Calculated properties

Formula & System & Theory & d_avg of the bonds involved in the stretching mode [Å] \\
\hline
α-cristobalite SiO2(101) surface with 4.9 single silanol groups per nm² & band of the O-H stretch of OH bonded to Zn (one mode per cell) at the reacting site before the step Zn-O-H* + Hf(NMe2)4 → Zn-O-Hf(NMe2)3* + HNMe2 (earlier: ZnMe2 binds at O-H and loses Me as CH4, then H2O replaces the grafted group's Me with OH, releasing CH4), 1.6 nm² supercell & PBEsol & 0.971 \\